Computed values

According to HSEsol+SOC, CsAsF4(1 0 0) surface in C2, monoclinic (11.4 Å film) has a CBM depth below vacuum of 1.53 eV.
According to PBEsol, AuKI4(0 0 1) surface in P2_1/c, monoclinic (6.8 Å film) has a CBM depth below vacuum of 4.78 eV.
According to r²SCAN, a (100) slab of TiHf2Mg3N6 (about 13 Å thick (on the ordered crystal's own axes)) has a CBM depth below vacuum of 2.76 eV.
At the r²SCAN level, GaCuSr2O3S(1 0 0) surface in P4/nmm, tetragonal (9.6 Å film) shows a CBM depth below vacuum of 2.73 eV.